Computed values

We ran ωB97M-V//ωB97X-D3(BJ) on gaseous Pt(MeCp)Me3 (name: trimethyl(methylcyclopentadienyl)platinum) and found that its C(2p) character of the attached electron's orbital in the anion's rearranged structure is 50 %, its Pt(5d) character of the attached electron's orbital in the anion's rearranged structure is 39 %, its C(2s) character of the attached electron's orbital in the anion's rearranged structure is 5 % and its rms radius of the added electron's orbital after rearrangement of the anion is 1.9 Å.

We ran ωB97M-V//ωB97X-D3(BJ) on gaseous Ru(allyl)2(CO)2 (name: bis(allyl)dicarbonylruthenium) and found that its C(2p) character of the attached electron's orbital in the anion's rearranged structure is 38 %, its Ru(4d) character of the attached electron's orbital in the anion's rearranged structure is 36 %, its C(2s) character of the attached electron's orbital in the anion's rearranged structure is 12 %, its O(2p) character of the attached electron's orbital in the anion's rearranged structure is 5 %, its proportion of the rearranged anion's extra-electron orbital not accounted for by shells occupied in the isolated atoms is 8 % and its rms radius of the added electron's orbital after rearrangement of the anion is 2.1 Å.

When gaseous c-C3F6O (name: hexafluoropropylene oxide) is calculated with ωB97M-V//ωB97X-D3(BJ), the C(2p) character of the attached electron's orbital in the anion's rearranged structure is 48 %, the O(2p) character of the attached electron's orbital in the anion's rearranged structure is 30 %, the F(2p) character of the attached electron's orbital in the anion's rearranged structure is 18 %, the proportion of the rearranged anion's extra-electron orbital not accounted for by shells occupied in the isolated atoms is 4 % and the rms radius of the added electron's orbital after rearrangement of the anion is 1.6 Å.